1. Ga2SnSrZn (space group Imm2), (100) facet, 6.7 Å thick film: HISS (remark: doubtful) density of states within about 0.2 eV of the Fermi level 0.421 states/eV per atom
2. BaIn3Zn (space group I4mm), (100) facet, 7.1 Å thick film: r2SCAN (remark: doubtful) density of states within about 0.2 eV of the Fermi level 0.645 states/eV per atom
3. V, (111) film, about 8 Å thick, with W for the outermost V: r2SCAN density of states within about 0.2 eV of the Fermi level 1.049 states/eV per atom
4. CuSnSb (space group P3m1): r2SCAN density of states within about 0.2 eV of the Fermi level 0.369 states/eV per atom, mean Fermi velocity 9.541 10⁵ m/s
5. O4TiV (space group I41md), (100) facet, 9.7 Å thick film: TM density of states within about 0.2 eV of the Fermi level 0.187 states/eV per atom, spin polarisation near the Fermi level 98.18 %, largest spin moment on one atom 1.608 μB
6. As2In2Mg, (10-10)-oriented slab, thickness t ≈ 10 Å (ordered-cell indices), Tl substitution at the outermost In sites: WC density of states within about 0.2 eV of the Fermi level 0.609 states/eV per atom
7. BaRhZn2 (space group R3m), (11-20) surface, 6.5 Å film: r2SCAN density of states within about 0.2 eV of the Fermi level 0.383 states/eV per atom
8. ordered Ta2W0.5Mo0.5 (space group P4/mmm), (110) facet, 6.8 Å thick film: HSE06 density of states within about 0.2 eV of the Fermi level 0.843 states/eV per atom
9. Mg2PRu2 (space group P4/mbm), (100) facet, 9.0 Å thick film: HSE06 density of states within about 0.2 eV of the Fermi level 0.185 states/eV per atom
10. MoZn3 (space group Pm-3m), (111) surface, 4.4 Å film: r2SCAN (remark: doubtful) density of states within about 0.2 eV of the Fermi level 0.856 states/eV per atom
11. Y3Pt2Ga4 (space group C2/m), (110) surface, 7.9 Å film: r2SCAN density of states within about 0.2 eV of the Fermi level 0.565 states/eV per atom
12. Ba2InPPb (space group P21/m), (010) facet, 7.1 Å thick film: PBEsol density of states within about 0.2 eV of the Fermi level 0.812 states/eV per atom
13. GePt8 (space group I4/mmm), (100) facet, 16.5 Å thick film: SCAN+rVV10 density of states within about 0.2 eV of the Fermi level 0.940 states/eV per atom
14. AlMoN3Zr (space group I4mm): PBEsol density of states within about 0.2 eV of the Fermi level 0.416 states/eV per atom
15. Pd8Rh (space group I4/mmm): r2SCAN density of states within about 0.2 eV of the Fermi level 2.064 states/eV per atom
16. MoSiTa (space group Ima2): BEEF-vdW density of states within about 0.2 eV of the Fermi level 0.787 states/eV per atom
17. MoPdSe6Zr (space group Cm), atomically thin sheet, 1L: LDA density of states within about 0.2 eV of the Fermi level 0.301 states/eV per atom
18. Ag3PdSc4 (space group P4/mmm), (110) facet, 11.8 Å thick film: HSE06 (remark: doubtful: the k-mesh, or the interpolation on it, may be too coarse) density of states within about 0.2 eV of the Fermi level 0.629 states/eV per atom
19. TaNbC2 (space group I41/amd), (101) surface, 11.9 Å film: HSE06 density of states within about 0.2 eV of the Fermi level 0.243 states/eV per atom
20. In3PtSn2Y3 (space group P-62m), (10-10) facet, 6.5 Å thick film: rev-vdW-DF2 density of states within about 0.2 eV of the Fermi level 0.507 states/eV per atom
21. Sc2ZrAl6 (space group P6/mmm): r2SCAN+rVV10 density of states within about 0.2 eV of the Fermi level 0.307 states/eV per atom
22. Au2Cu8Ge (space group C2/m), (110) facet, 9.6 Å thick film: r2SCAN+SOC density of states within about 0.2 eV of the Fermi level 0.364 states/eV per atom
23. Ga2Ir2LaSr (space group P-3m1), (11-20) facet, 6.4 Å thick film: r2SCAN density of states within about 0.2 eV of the Fermi level 0.581 states/eV per atom
24. Pd3Ti4V (space group P4/mmm), (110) facet, 6.1 Å thick film: LDA (remark: doubtful: the average over energy may be far from the value at the Fermi level itself, and can even change the other way) density of states within about 0.2 eV of the Fermi level 1.271 states/eV per atom
25. BCo2Fe (space group Pnma), (010) facet, 16.3 Å thick film: HSE06 density of states within about 0.2 eV of the Fermi level 0.245 states/eV per atom, spin polarisation near the Fermi level -12.55 %, largest spin moment on one atom 3.108 μB
26. Fe5Pt4Ni (space group Pmmm), (110) surface, 8.6 Å film: optPBE-vdW density of states within about 0.2 eV of the Fermi level 0.929 states/eV per atom, spin polarisation near the Fermi level -57.46 %, largest spin moment on one atom 2.980 μB
27. AuNb8 (space group I4/mmm), (110) facet, 20.5 Å thick film: LDA density of states within about 0.2 eV of the Fermi level 1.046 states/eV per atom
28. InLa8Mg2 (space group C2/m), (110) facet, 10.4 Å thick film: rMS-RPBEl density of states within about 0.2 eV of the Fermi level 1.387 states/eV per atom
29. CoCu4Ni (space group Cm), (010) facet, 7.4 Å thick film: PBEsol density of states within about 0.2 eV of the Fermi level 0.852 states/eV per atom, spin polarisation near the Fermi level -56.93 %, largest spin moment on one atom 1.773 μB
30. iridium oxide, (100)-oriented slab, approximately 9 Å thick, with Se on the outermost O sites: LDA density of states within about 0.2 eV of the Fermi level 0.615 states/eV per atom
31. ordered Mg0.5Zn0.5Sc (space group P4mm), (110) facet, 6.6 Å thick film: HSEsol density of states within about 0.2 eV of the Fermi level 0.655 states/eV per atom
32. In3BiTe4 (space group I4/mmm), (100) surface, 12.5 Å film: LDA (remark: doubtful) density of states within about 0.2 eV of the Fermi level 0.474 states/eV per atom